When Sr4TlSn3 in Pmm2 is calculated with DFT-r2SCAN, the average Sr Bader charge is 1.35 e, the average Tl Bader charge is -1.30 e and the average Sn Bader charge is -1.36 e. When Ca6Zn16N in Im-3m is calculated with DFT-r2SCAN, the average Ca Bader charge is 1.34 e, the average Zn Bader charge is -0.38 e and the average N Bader charge is -2.03 e. We ran DFT-r2SCAN on NbO2 in P-1 and found that its average Nb Bader charge is 2.44 e and its average O Bader charge is -1.22 e. When LiV2F10·2H2O in P1 is calculated with r²SCAN+U+rVV10, the average Li Bader charge is 0.91 e, the average V Bader charge is 2.53 e, the average O Bader charge is -1.21 e, the average H Bader charge is 0.67 e and the average F Bader charge is -0.62 e.